- IrCo in I41/amd, (001) surface, 3.7 Å film: PBEsol+SOC electronic density of states near the Fermi level (within about 0.2 eV) 1.905 states/eV per atom, maximum local spin moment 1.186 μ_B, largest absolute orbital contribution to an atom's magnetic moment 0.072 μ_B
- tetragonal Al5WNbTi in P4/mmm, Ta-on-W substitution, 1 in 4: OFR2 electronic density of states near the Fermi level (within about 0.4 eV) 0.510 states/eV per atom
- tetragonal PtRh2Ir in P4/mmm, Mn-on-Rh substitution, 1 in 16: r²SCAN-L (remark: doubtful) net μ_spin per cell 2.07 μ_B
- ilmenite SnZnO3, Cd-on-Sn substitution, 7.14% Cd: r²SCAN+D3(BJ)-ATM net μ_spin per cell 2 μ_B, maximum local spin moment 0.245 μ_B
- tetragonal CoVSrP2 in I-4m2, Cu-on-Co substitution, 1 in 5: r²SCAN+rVV10 electronic density of states near the Fermi level (within about 0.4 eV) 0.553 states/eV per atom, near-E_F spin polarization -4.77 %, net μ_spin per cell 9.567 μ_B, maximum local spin moment 1.252 μ_B
- Sc2BiSe in R3m: r²SCAN electronic density of states near the Fermi level (within about 0.4 eV) 0.549 states/eV per atom
- monoclinic Bi2Ba2O2Te3 in C2/m: r²SCAN+D3(BJ) ΔE_f -1.58 eV per atom
- rhombohedral Hf6C5 in R-3m: HSE12s electronic density of states near the Fermi level (within about 0.4 eV) 0.380 states/eV per atom
- monoclinic HfLaBa2O6 in C2/m, Nb-on-Hf substitution, 1 in 4: r²SCAN+D3(BJ)-ATM+SOC (remark: doubtful: it includes the strain energy of another functional's geometry) ΔE_sub -0.76 eV
- TiPd2 in I4/mmm: LDA electronic density of states near the Fermi level (within about 0.4 eV) 0.668 states/eV per atom
- SrSbS2I in P21/m: SevenNet-0 (machine-learned potential) ΔE_f -1.13 eV per atom
- triclinic NiSe5SF2 in P1: BEEF-vdW hole effective mass (harmonic mean over directions) 0.734 m0
- CaVAs2O8 in C2/m, (100) surface, 8.0 Å film: HSE06 EA 6.04 eV
- CaCd2TeO6 in R3: PBEsol ΔE_f -1.63 eV per atom
- orthorhombic FeCrCoO4 in Imma: r²SCAN+rVV10 (remark: not the ground state) electronic density of states near the Fermi level (within about 0.4 eV) 0.234 states/eV per atom, near-E_F spin polarization -27.09 %, maximum local spin moment 3.864 μ_B
- tetragonal BiGaIn6 in P4/mmm, Mg-on-In substitution (next to 4 Ga and 8 In), 1 in 24: LDA electronic density of states near the Fermi level (within about 0.4 eV) 0.430 states/eV per atom
- orthorhombic Ba2HgSbBi (100) in Cmc2_1, 9.8 Å film: PBEsol IP 3.71 eV
- Ta3Mo3CN3 in P4mm, W substituting for Mo (next to 2 N), 1 in 12: r²SCAN+SOC (remark: doubtful: it includes the strain energy of another functional's geometry) ΔE_sub 0.33 eV
- trigonal GaScMg in P31m, Cd-on-Ga substitution (next to 6 Mg and 3 Sc), 1 in 9: r²SCAN+SOC electronic density of states near the Fermi level (within about 0.4 eV) 0.348 states/eV per atom
- tetragonal SnRu2La2Si in P4mm: r²SCAN+SOC V/N 23.3 Å³/atom
- orthorhombic Sn2Ir2Ba in Cmme, Pt-on-Ir substitution (4-fold site), 1 in 12: optB88-vdW (remark: doubtful: it includes the strain energy of another functional's geometry) ΔE_sub -0.69 eV
- orthorhombic Cu3BaO4 in Cmmm: r²SCAN+D3(BJ)-ATM maximum local spin moment 0.567 μ_B
- triclinic Ga3NiCa3 in P-1, Pd-on-Ni substitution, 1 in 4: LDA (remark: doubtful: it includes the strain energy of another functional's geometry) ΔE_sub -0.85 eV
- Al8Ru, (100)-oriented film, about 13 Å thick ({110} on the underlying cubic axes): HSE06 calculated bandgap energy 0.00 eV
- La2FeCoO6 in R-3, (11-20) surface, 5.4 Å film: r²SCAN IP 4.65 eV
- rhombohedral Ge4C in R-3m: PBEsol min. optical phonon freq. at Γ (imag. as negative) 47.80 cm-1
- triclinic SnPbS2 in P-1: sX-LDA calculated HOMO-LUMO energy gap ΔE_HL 0.000 eV
- trigonal Zr3HfSb2As2 in P3m1, neutral Zr vacancy (site 2 of 3), 32-atom cell, from the pure elements: HSE06 (remark: doubtful: it includes the strain energy of another functional's geometry) energy of formation 3.25 eV
- GaInSTe, 2D slab: HSE06 lattice constant a 4.005 Å, out-of-plane distance between the outermost atoms 4.997 Å
- tetragonal Ga2CuAuLa (110) in P4/nmm, 6.5 Å film: r²SCAN specific surface energy 1.20 J/m^2
- Ti2NbAl3 in P-3m1: r²SCAN electronic density of states near the Fermi level (within about 0.2 eV) 0.576 states/eV per atom
- tetragonal NiCo5NbTa in P4/mmm, neutral Nb-on-Co antisite defect (next to 6 Co, 2 Nb, 2 Ni and 2 Ta), 32-atom cell: r²SCAN average outward displacement of the defect's nearest neighbors 0.080 Å, displacement d_max of the most displaced host atom 0.149 Å